DFT results

the reactant complex of the gas-phase protolysis RuO(OH)F3 + H2O → RuO(OH)2F2 + HF (singlet) was studied in ωB97X-V, where its total Hirshfeld charge on the first reactant's atoms equals -0.12 e. Within ωB97X-D3(BJ), the post-reaction complex for the gas-phase ligand metathesis RhCl3 + SiH2I2 → RhCl2I + SiH2ClI (2S+1 = 1) is found to have a total Hirshfeld charge on the first reactant's atoms of -0.21 e.